DFT results

Q: What does vdW-DF-cx give for the (010) surface of monoclinic Sc6Sb3AsSe2 (C2/m) (11.8 Å thin film)?
A: The work function is 3.5 eV.

Task: estimate the r2SCAN+SOC result for the (101) surface of tetragonal Ti-Nb compound TiNb2 (I4/mmm) (12.4 Å thin film).
Answer: work function 3.5 eV

Task: estimate the HSE12 result for the (100) surface of orthorhombic CrAsTe (Pca21) (12.6 Å thin film).
Answer: conduction band minimum below the vacuum level 4.6 eV

Q: What does hybrid DFT (HSE06) give for the (110) surface of tetragonal Mg2NF (I41/amd) (7.4 Å thin film)?
A: The computed smallest valence-to-conduction band gap at the same k-point is 1.725 eV.

Q: What does hybrid DFT (HSE06) give for the (110) surface of tetragonal V-W-Cr compound VW2Cr3 (P4/mmm) (6.3 Å thin film)?
A: The density of states N(E) averaged over approximately E_F ± 0.2 eV is 0.692 states/eV per atom.

Task: estimate the hybrid DFT (HSE06) result for trigonal RbGeO6I (P312).
Answer: computed width of the largest electronic gap close to E_F 4.615 eV and computed E_LUMO − E_HOMO 4.615 eV

Task: estimate the DFT-PBEsol result for a neutral Ge-site vacancy (next to 2 Ge, 3 Sc and 4 Y) in orthorhombic YScGe2 (yttrium scandium germanide) (Pmc21) (32-atom host supercell).
Answer: density of states N(E) averaged over approximately E_F ± 0.4 eV 0.598 states/eV per atom

Q: What does rVV10 give for S substituting for Te in Ga4TeSe3 (Pmn21) (1 in 4)?
A: The substitution energy is -0.9 eV.